Simulation summary

When V₃S₄(0001) (space group P6₃/m) (film thickness 6.4 Å) is calculated with DFT-r2SCAN (remark: doubtful), the work function Φ is 4.83 eV.
We ran DFT-PBEsol on BaMg₂Tl(110) (space group Fm3̄m) (film thickness 5.4 Å) and found that its work function Φ is 2.38 eV.
We ran DFT-r2SCAN on NbMoN₂(112̄0) (space group P6̄m2) (film thickness 4.3 Å) and found that its work function Φ is 3.80 eV.
We ran rev-vdW-DF2 on an atomically thin sheet of SnGe₃AsS₂Cl (space group Pm) (2 layers thick) (remark: doubtful) and found that its work function Φ is 4.34 eV.
When As substituting for Se in a sheet of BiSbSeTe2 (1 in 4) is calculated with PW91, the work function Φ is 5.13 eV.
When Mn₂SbBi(112̄0) (space group P6̄m2) (film thickness 8.4 Å) is calculated with WC, the work function Φ is 4.20 eV.
When the (101̄1) face of heazlewoodite (Ni₃S₂) (film thickness 12.2 Å) is calculated with r²SCAN+rVV10, the work function Φ is 4.73 eV.
When an atomically thin sheet of HfTiSe₂Te₂ (space group P2/m) (1 monolayer) is calculated with r²SCAN+rVV10, the work function Φ is 5.02 eV.